Relaxed structures from a DFT study of SiHCl3 adsorbed on Si-terminated tetragonal MoSi2(112) precovered with 6.5 Br per nm²

They can include metastable forms and reference structures, such as a clean host or a free molecule. Learned potentials proposed many of the starting structures, and made any amorphous part.

A slab (Br8Cl3HMo24Si61), relaxed in rev-vdW-DF2 with the first 48 atoms held:
97
Lattice="12.8556 0 0 -3.222 9.6417 0 0 0 27.5" pbc="T T F"
Si 3.178 3.18 6
Si 9.606 3.18 6
Si -0.039 6.394 6
Si 6.389 6.394 6
Si 3.172 9.608 6
Si 9.6 9.608 6
Si 5.609 2.397 6.673
Si 12.036 2.397 6.673
Si 2.392 5.611 6.673
Si 8.82 5.611 6.673
Si -0.825 8.825 6.673
Si 5.603 8.825 6.673
Mo 1.581 1.583 7.321
Mo 8.009 1.583 7.321
Mo 4.793 4.797 7.321
Mo 11.22 4.797 7.321
Mo 1.576 8.011 7.321
Mo 8.004 8.011 7.321
Si 3.982 0.769 7.968
Si 10.41 0.769 7.968
Si 0.765 3.983 7.968
Si 7.193 3.983 7.968
Si 3.977 7.197 7.968
Si 10.404 7.197 7.968
Si 3.196 3.199 8.641
Si 9.624 3.199 8.641
Si -0.02 6.413 8.641
Si 6.407 6.413 8.641
Si 3.191 9.627 8.641
Si 9.619 9.627 8.641
Mo 5.597 2.385 9.289
Mo 12.024 2.385 9.289
Mo 2.38 5.599 9.289
Mo 8.808 5.599 9.289
Mo -0.836 8.813 9.289
Mo 5.591 8.813 9.289
Si 1.57 1.571 9.937
Si 7.997 1.571 9.937
Si 4.781 4.785 9.937
Si 11.209 4.785 9.937
Si 1.564 7.999 9.937
Si 7.992 7.999 9.937
Si 4 0.787 10.609
Si 10.428 0.787 10.609
Si 0.784 4.001 10.609
Si 7.212 4.001 10.609
Si 3.995 7.215 10.609
Si 10.423 7.215 10.609
Mo 6.398 6.415 11.246
Mo 3.197 3.183 11.253
Mo 9.632 3.185 11.303
Mo -0.038 6.413 11.286
Mo 3.186 9.63 11.251
Mo 9.613 9.618 11.258
Si 5.618 2.389 11.856
Si 2.391 5.632 11.856
Si 8.82 5.622 11.87
Si 5.606 8.84 11.857
Si 12.029 2.39 11.972
Si -0.827 8.802 12.033
Si 1.664 1.533 12.576
Si 8.005 1.596 12.736
Si 4.777 4.801 12.7
Si 1.59 8.033 12.687
Si 7.966 8.018 12.685
Si -1.563 4.82 12.75
Mo 0.852 3.987 13.128
Mo 7.17 4.028 13.1
Mo 3.999 7.219 13.122
Mo 10.412 0.729 13.164
Mo 4.085 0.84 13.182
Mo 10.363 7.24 13.19
Si 3.22 3.166 13.811
Si 9.464 3.564 13.819
Si 6.33 6.377 13.817
Si 3.221 9.584 13.811
Si 9.559 9.579 13.836
Si 0.159 6.288 13.867
Si 5.721 2.484 14.46
Si 2.697 5.471 14.477
Si 8.62 5.897 14.532
Si 5.646 8.776 14.464
Si 0.327 2.143 14.669
Si -1.202 7.729 15.195
Br 10.213 2.16 15.51
Br 0.181 9.591 15.59
Br 5.75 2.443 16.727
Br 2.716 5.478 16.736
Br 5.605 8.695 16.732
Br 8.335 5.653 16.77
Br 0.671 1.978 16.904
Br -1.215 7.008 17.312
H 3.129 0.705 18.587
Cl 2.27 8.674 18.756
Si 4.073 0.226 19.616
Cl 4.98 1.833 20.498
Cl -0.172 8.798 21.026

A slab (Br8Cl3HMo24Si61), relaxed in rev-vdW-DF2 with the first 48 atoms held:
97
Lattice="12.8556 0 0 -3.222 9.6417 0 0 0 27.5" pbc="T T F"
Si 3.178 3.18 6
Si 9.606 3.18 6
Si -0.039 6.394 6
Si 6.389 6.394 6
Si 3.172 9.608 6
Si 9.6 9.608 6
Si 5.609 2.397 6.673
Si 12.036 2.397 6.673
Si 2.392 5.611 6.673
Si 8.82 5.611 6.673
Si -0.825 8.825 6.673
Si 5.603 8.825 6.673
Mo 1.581 1.583 7.321
Mo 8.009 1.583 7.321
Mo 4.793 4.797 7.321
Mo 11.22 4.797 7.321
Mo 1.576 8.011 7.321
Mo 8.004 8.011 7.321
Si 3.982 0.769 7.968
Si 10.41 0.769 7.968
Si 0.765 3.983 7.968
Si 7.193 3.983 7.968
Si 3.977 7.197 7.968
Si 10.404 7.197 7.968
Si 3.196 3.199 8.641
Si 9.624 3.199 8.641
Si -0.02 6.413 8.641
Si 6.407 6.413 8.641
Si 3.191 9.627 8.641
Si 9.619 9.627 8.641
Mo 5.597 2.385 9.289
Mo 12.024 2.385 9.289
Mo 2.38 5.599 9.289
Mo 8.808 5.599 9.289
Mo -0.836 8.813 9.289
Mo 5.591 8.813 9.289
Si 1.57 1.571 9.937
Si 7.997 1.571 9.937
Si 4.781 4.785 9.937
Si 11.209 4.785 9.937
Si 1.564 7.999 9.937
Si 7.992 7.999 9.937
Si 4 0.787 10.609
Si 10.428 0.787 10.609
Si 0.784 4.001 10.609
Si 7.212 4.001 10.609
Si 3.995 7.215 10.609
Si 10.423 7.215 10.609
Mo 6.398 6.415 11.246
Mo 3.198 3.183 11.253
Mo 9.632 3.185 11.304
Mo -0.038 6.413 11.286
Mo 3.186 9.63 11.251
Mo 9.613 9.618 11.257
Si 5.617 2.389 11.856
Si 2.392 5.632 11.855
Si 8.82 5.622 11.87
Si 5.606 8.84 11.857
Si 12.03 2.39 11.972
Si -0.827 8.802 12.033
Si 1.665 1.533 12.576
Si 8.005 1.596 12.736
Si 4.776 4.8 12.7
Si 1.59 8.033 12.687
Si 7.967 8.017 12.685
Si -1.562 4.821 12.75
Mo 0.852 3.988 13.128
Mo 7.17 4.029 13.1
Mo 3.999 7.219 13.122
Mo 10.412 0.729 13.163
Mo 4.085 0.84 13.182
Mo 10.364 7.239 13.19
Si 3.22 3.166 13.812
Si 9.465 3.565 13.819
Si 6.33 6.375 13.817
Si 3.221 9.584 13.811
Si 9.56 9.578 13.836
Si 0.162 6.289 13.867
Si 5.722 2.483 14.46
Si 2.696 5.472 14.477
Si 8.62 5.896 14.533
Si 5.651 8.772 14.464
Si 0.328 2.142 14.668
Si -1.2 7.728 15.195
Br 10.213 2.16 15.51
Br 0.179 9.591 15.592
Br 5.749 2.443 16.727
Br 2.715 5.474 16.737
Br 5.61 8.693 16.731
Br 8.335 5.653 16.77
Br 0.671 1.979 16.904
Br -1.214 7.001 17.309
H 3.179 0.754 18.601
Cl 2.285 8.67 18.736
Si 4.111 0.233 19.62
Cl 5.05 1.8 20.54
Cl -0.16 8.793 21.003

A slab (Br8Cl3HMo24Si61), relaxed in rev-vdW-DF2 with the first 48 atoms held:
97
Lattice="12.8556 0 0 -3.222 9.6417 0 0 0 27.5" pbc="T T F"
Si 3.178 3.18 6
Si 9.606 3.18 6
Si -0.039 6.394 6
Si 6.389 6.394 6
Si 3.172 9.608 6
Si 9.6 9.608 6
Si 5.609 2.397 6.673
Si 12.036 2.397 6.673
Si 2.392 5.611 6.673
Si 8.82 5.611 6.673
Si -0.825 8.825 6.673
Si 5.603 8.825 6.673
Mo 1.581 1.583 7.321
Mo 8.009 1.583 7.321
Mo 4.793 4.797 7.321
Mo 11.22 4.797 7.321
Mo 1.576 8.011 7.321
Mo 8.004 8.011 7.321
Si 3.982 0.769 7.968
Si 10.41 0.769 7.968
Si 0.765 3.983 7.968
Si 7.193 3.983 7.968
Si 3.977 7.197 7.968
Si 10.404 7.197 7.968
Si 3.196 3.199 8.641
Si 9.624 3.199 8.641
Si -0.02 6.413 8.641
Si 6.407 6.413 8.641
Si 3.191 9.627 8.641
Si 9.619 9.627 8.641
Mo 5.597 2.385 9.289
Mo 12.024 2.385 9.289
Mo 2.38 5.599 9.289
Mo 8.808 5.599 9.289
Mo -0.836 8.813 9.289
Mo 5.591 8.813 9.289
Si 1.57 1.571 9.937
Si 7.997 1.571 9.937
Si 4.781 4.785 9.937
Si 11.209 4.785 9.937
Si 1.564 7.999 9.937
Si 7.992 7.999 9.937
Si 4 0.787 10.609
Si 10.428 0.787 10.609
Si 0.784 4.001 10.609
Si 7.212 4.001 10.609
Si 3.995 7.215 10.609
Si 10.423 7.215 10.609
Mo 3.207 3.197 11.243
Mo 9.608 3.2 11.243
Mo -0.036 6.407 11.257
Mo 6.409 6.393 11.279
Mo 3.203 9.632 11.254
Mo 9.616 9.608 11.263
Si 5.611 2.4 11.868
Si 12.004 2.4 11.894
Si 2.416 5.606 11.851
Si 8.752 5.66 11.881
Si -0.833 8.819 11.863
Si 5.625 8.834 11.877
Si 8.039 1.623 12.603
Si -1.476 4.742 12.584
Si 1.598 1.571 12.735
Si 4.792 4.777 12.722
Si 1.578 8 12.749
Si 8.023 8.017 12.785
Mo 4.011 0.777 13.102
Mo 0.847 4 13.125
Mo 3.979 7.223 13.098
Mo 10.435 0.802 13.179
Mo -2.377 7.253 13.224
Mo 7.218 3.936 13.259
Si 3.213 3.145 13.83
Si 0.042 6.343 13.841
Si 6.267 6.625 13.84
Si 3.189 9.582 13.821
Si 9.644 9.576 13.827
Si 9.537 4.873 13.988
Si -0.45 2.237 14.482
Si 5.632 2.255 14.484
Si 9.296 2.609 14.541
Si 2.528 5.599 14.462
Si -0.521 8.748 14.456
Si 5.537 8.95 14.518
Br 6.68 5.197 15.632
Br 9.931 6.412 15.766
Br 5.354 2.158 16.732
Br -0.192 2.304 16.729
Br 2.542 5.609 16.721
Br -0.521 8.798 16.713
Br 9.006 2.622 16.784
Br 5.476 8.618 16.762
H 8.804 8.888 17.51
Si 8.626 8.538 18.932
Cl 7.899 6.624 19.075
Cl 10.55 0.197 19.826
Cl -2.43 8.63 19.9

A slab (Br8Mo24Si60), relaxed in rev-vdW-DF2 with the first 48 atoms held:
92
Lattice="12.8556 0 0 -3.222 9.6417 0 0 0 27.5" pbc="T T F"
Si 3.178 3.18 6
Si 9.606 3.18 6
Si -0.039 6.394 6
Si 6.389 6.394 6
Si 3.172 9.608 6
Si 9.6 9.608 6
Si 5.609 2.397 6.673
Si 12.036 2.397 6.673
Si 2.392 5.611 6.673
Si 8.82 5.611 6.673
Si -0.825 8.825 6.673
Si 5.603 8.825 6.673
Mo 1.581 1.583 7.321
Mo 8.009 1.583 7.321
Mo 4.793 4.797 7.321
Mo 11.22 4.797 7.321
Mo 1.576 8.011 7.321
Mo 8.004 8.011 7.321
Si 3.982 0.769 7.968
Si 10.41 0.769 7.968
Si 0.765 3.983 7.968
Si 7.193 3.983 7.968
Si 3.977 7.197 7.968
Si 10.404 7.197 7.968
Si 3.196 3.199 8.641
Si 9.624 3.199 8.641
Si -0.02 6.413 8.641
Si 6.407 6.413 8.641
Si 3.191 9.627 8.641
Si 9.619 9.627 8.641
Mo 5.597 2.385 9.289
Mo 12.024 2.385 9.289
Mo 2.38 5.599 9.289
Mo 8.808 5.599 9.289
Mo -0.836 8.813 9.289
Mo 5.591 8.813 9.289
Si 1.57 1.571 9.937
Si 7.997 1.571 9.937
Si 4.781 4.785 9.937
Si 11.209 4.785 9.937
Si 1.564 7.999 9.937
Si 7.992 7.999 9.937
Si 4 0.787 10.609
Si 10.428 0.787 10.609
Si 0.784 4.001 10.609
Si 7.212 4.001 10.609
Si 3.995 7.215 10.609
Si 10.423 7.215 10.609
Mo 6.398 6.415 11.245
Mo 3.186 9.63 11.25
Mo 3.198 3.183 11.254
Mo 9.631 3.185 11.304
Mo -0.038 6.413 11.285
Mo 9.613 9.618 11.257
Si 5.616 2.389 11.857
Si 2.392 5.632 11.854
Si 8.82 5.622 11.87
Si 5.606 8.84 11.856
Si 12.03 2.389 11.972
Si -0.827 8.802 12.034
Si 1.665 1.533 12.577
Si 8.005 1.597 12.735
Si -1.562 4.82 12.749
Si 4.776 4.801 12.7
Si 1.589 8.033 12.687
Si 7.967 8.018 12.684
Mo 0.852 3.988 13.127
Mo 7.17 4.029 13.102
Mo 3.999 7.22 13.12
Mo 10.412 0.729 13.163
Mo 4.085 0.839 13.186
Mo 10.364 7.24 13.189
Si 3.221 3.167 13.815
Si 9.464 3.568 13.82
Si 6.328 6.377 13.816
Si 3.221 9.583 13.809
Si 9.56 9.579 13.836
Si 0.161 6.288 13.862
Si 5.728 2.478 14.463
Si 2.691 5.476 14.474
Si 8.618 5.9 14.532
Si 5.645 8.777 14.463
Si 0.33 2.144 14.668
Si -1.195 7.727 15.194
Br 10.215 2.161 15.508
Br 0.185 9.584 15.61
Br 5.762 2.407 16.728
Br 2.705 5.513 16.734
Br 5.592 8.696 16.731
Br 8.327 5.662 16.77
Br 0.679 1.982 16.9
Br -1.199 6.959 17.293
